When an ordered monolayer of the alkyne C10H18 (R-C≡CH → RCC* + ½ H2, R = octyl) on bare Cu(111) (4.55 molecules per nm², 1 per cell) is calculated with rev-vdW-DF2, the number of gauche bonds in the tails is 0 per cell, the mean number of bonds to the surface is 3 per molecule and the mean bond length from the molecule's C to the surface's Cu is 2.05 Å.
When a Ga atom (bonded to 5 O; 3.32 Å from the defect) at interstitial H (charge -1; as H on metal; nearest metals Zn at 1.7 Å, Zn at 1.8 Å, In at 2.1 Å, In at 3.1 Å and In at 3.3 Å) in amorphous mixed oxide of indium, gallium and zinc in the atomic proportions 2:1:1 is calculated with LAK on r²SCAN geometries (remark: such values missed their lab check; a learned potential made the glass; usually not the lowest form at this charge), the quadrupole coupling C_Q of ⁷¹Ga is 11.0 MHz.